| compound | symmetry | case | functional | result |
|---|---|---|---|---|
| triclinic Ta$_4$Hf$_3$VC$_6$ | P1, #1 | - | SevenNet-l3i5 (machine-learned potential) | V/N 12.9 Å³ per atom |
| tetragonal MnCoPd$_6$ | P4/mmm, #123 | neutral vacant Co site (VCo), 32-atom supercell, referenced to the pure elements | r2SCAN | ΔE$_f$ 1.09 eV |
| monoclinic TiCo$_2$NiSi$_2$ | P2$_1$/m, #11 | - | MACE-MPA-0 (machine-learned potential) | bulk modulus K 194 GPa |
| orthorhombic ordered Ba$_{0.75}$Sr$_{0.25}$O | Amm2, #38 | - | HSE06 | mean interatomic distance between strontium and its 4 nearest neighbouring atoms 2.448 angstrom |
| monoclinic Ag$_2$HgSiSe$_3$Te | Cm, #8 | - | LDA | near-Fermi-level density of states (DOS, window half-width ≈ 0.2 eV) 0.067 states/eV per atom |
| HfTi$_2$Sb | - | (001) surface slab, around 8 Å in thickness, indices relative to the ordered structure's axes, outermost Ti exchanged for Zr | PBEsol | mean NN distance 2.851 angstrom; out-of-plane distance between the outermost atoms 6.450 angstrom; d$_{NN}$ between a substituted site and the rest of the film 2.810 angstrom |
| HfPdZn4 | P4/mmm | (101) surface, 11.5 Å film | MS-PBEl | work function φ 4.06 eV |
| monoclinic Sr$_2$PtI | P2$_1$/m, #11 | neutral vacant Sr site (VSr) (7-fold site), 32 atoms per supercell | r2SCAN | average outward displacement of the defect's nearest neighbors 0.105 angstrom; maximum displacement of a host atom from its unrelaxed position 0.229 angstrom |